beta-Zr₂N₂S was studied in r2SCAN with spin–orbit coupling (remark: The undoped crystal's own electrons and holes change the coefficient by 10 μV/K or more up to 10¹⁸ per cm³ at 900 K, and the second set's often at heavier doping and lower temperature too. Those values hang on the gap, and on giving electrons and holes the same relaxation time. r2SCAN usually makes a gap too narrow. HSE06 gives these bands a gap of 1.43 eV), where its thermoelectric power of the undoped crystal parallel to the c axis at 900 K equals 226 μV K⁻¹.
The B self-interstitial (Bᵢ) in cristobalite-type BAsO₄ was studied in DD-RSH-CAM (remark: further charges may be stable), where its (1+/3+) defect level above the top of the valence band equals 3.45 eV, its (1+/3+) defect level below the bottom of the conduction band equals 6.08 eV, its (0/1+) defect level above the top of the valence band equals 6.24 eV, its donor ionization energy (0/1+) equals 3.30 eV, its acceptor ionization energy (1−/0) equals 6.77 eV and its (1−/0) defect level below the bottom of the conduction band equals 2.77 eV.
Within r2SCAN+U, GeVO4 (I-4) (at 300 K) is found to have a lattice thermal conductivity (kL) of 5.6 W/m·K, a kL (no isotope scattering) of 5.6 W/m·K, a lattice thermal conductivity at a crystallite size of 100 nm of 4.4 W/m·K, a lattice thermal diffusivity (D_lat) of 3.3 mm²/s, a constant-volume volumetric heat capacity ρc_v of 1.67 MJ/(m³ K) and a heat-capacity-weighted anharmonic phonon linewidth as a percentage of frequency of 2.6.
Within r2SCAN with spin–orbit coupling, V2Mn2Co2GeSi (P-4m2) is found to have a Mn orbital moment for magnetization along the c axis of 0.014 Bohr magnetons, a Co orbital moment for magnetization along the c axis of 0.031 Bohr magnetons, a manganese orbital moment m_orb for S ∥ a of 0.014 Bohr magnetons and a cobalt orbital moment m_orb for S ∥ a of 0.031 Bohr magnetons.
rhombohedral Zn₂PtBa (R3m, No. 160) was studied in DFT (r2SCAN), where its electric field gradient Vzz at Pt equals 30.3 ×10²¹ V/m² and its quadrupole asymmetry parameter for platinum equals 0.00.
orthorhombic Ir₂CoScB₂ (Cmmm, No. 65) was studied in DFT (r2SCAN), where its electric field gradient Vzz at B equals -0.31 ×10²¹ V/m², its quadrupole asymmetry parameter for boron equals 0.21, its magnitude of the B quadrupole coupling constant equals 0.305 MHz and its B NQR frequency ν_NQR (highest line) equals 0.154 MHz.
Within DFT (r2SCAN), hexagonal Sn₂FeSc₆ (P6̄2m, No. 189) is found to have a mean spins by Hirshfeld partitioning (Fe) of 2.37 μB.
Within r2SCAN+rVV10 with HSE06 band edges, monolayer BiTeCl stacked on monolayer MoTe₂ (remark: unreliable, as it has next to no gap) is found to have a CBM of BiTeCl relative to MoTe₂ of -2.066 eV.
CsPt(SO4)2 (P-1) (at 300 K) was studied in DFT (r2SCAN), where its phononic part of the thermal conductivity for heat flow along the crystallographic a axis equals 2.9 W/m·K.
the AlInAs₂(001) [zincblende (100)]/Pb₂ZrTiO₆(110) [perovskite (100)] interface was studied in r2SCAN+rVV10, where its W_sep equals 1.69 J m⁻², its shortest film–substrate distance equals 1.83 Å and its dipole-induced potential shift at the interface equals 1.82 eV.
Within r2SCAN+rVV10, monoclinic AuCsPSeS₂ (C2/m, No. 12) is found to have a magnitude of the Au quadrupole coupling constant of 706 MHz and an Au NQR frequency ν_NQR (highest line) of 354 MHz.
The Ca self-interstitial (Caᵢ) in beta-Ca₃N₂ (growth conditions giving the lowest defect formation energy) was studied in r2SCAN with HSE06 band edges (remark: further charges may be stable), where its defect formation energy ΔHD,q (q = +2, EF = EV) equals -0.39 eV.
orthorhombic PaAuRbSe₃ (Cmcm, No. 63) was studied in r2SCAN+rVV10, where its electric field gradient Vzz at Au equals -10.2 ×10²¹ V/m² and its quadrupole asymmetry parameter for gold equals 0.21.
Within DFT (r2SCAN), 189Os Mössbauer spectroscopy of tetragonal OsMoTa₆ (I4/mmm, No. 139) is found to have a signed quadrupole coupling constant (QCC) of Os of -0.09 mm/s.
Within DFT (r2SCAN), 197Au Mössbauer spectroscopy of monoclinic GaZnAuAg₂ (P2₁/m, No. 11) is found to have a nuclear quadrupole splitting of Au of -0.34 mm/s, an electric field gradient Vzz at Au of -3.10 ×10²¹ V/m² and a quadrupole asymmetry parameter for gold of 0.53.
orthorhombic LaBa₃O₄ (Pmn2₁, No. 31) was studied in DFT (r2SCAN), where its energy above the ground-state hull equals 81 meV/atom, its atomization energy per atom equals 5.48 eV per atom and its density ρ equals 5.28 g cm⁻³.
Within DFT (r2SCAN), 193Ir Mössbauer spectroscopy of double perovskite IrGdSr₂O₆ is found to have a nuclear quadrupole splitting of Ir of 1.49 mm/s, an electric field gradient Vzz at Ir of 8.38 ×10²¹ V/m² and a quadrupole asymmetry parameter for iridium of 0.99.
Within DFT (r2SCAN), trigonal FeRbIO₆ (P312, No. 149) is found to have a net magnetic moment μ of 0.22 μB/atom.
trigonal CrTiAs₂ (P3̄m1, No. 164) was studied in r2SCAN with spin–orbit coupling, where its chromium orbital moment m_orb for S ∥ a equals -0.007 Bohr magnetons and its orbital magnetic moment of chromium with spins along [−0.14 −0.27 1] equals -0.009 Bohr magnetons.
Within r2SCAN with HSE06 band edges, an Al dopant on an In site (AlIn) in rhombohedral In₂C₃N₆ (R3̄c, No. 167) (μi fixed by the host's decomposition phases) is found to have a midgap formation energy of 0.69 eV.
Within r2SCAN with spin–orbit coupling, orthorhombic RuMnCr₂N (Amm2, No. 38) is found to have a magnetocrystalline anisotropy energy per unit volume of 1.77 MJ/m³.
Within r2SCAN with spin–orbit coupling, RbBaMnS4 (P21/m) is found to have an orbital magnetic moment of manganese with spins along [1 0 0.53] of -0.005 Bohr magnetons.
tetragonal AlPtTa (I4mm, No. 107) was studied in DFT (r2SCAN), where its electric field gradient Vzz at Pt equals -5.58 ×10²¹ V/m² and its quadrupole asymmetry parameter for platinum equals 0.00.
Within HSE06 with spin–orbit coupling, rhombohedral Al₄CdP₄Se (R3m, No. 160) is found to have a S (undoped, τ ∝ 1/DOS, 900 K) of -744 μV K⁻¹.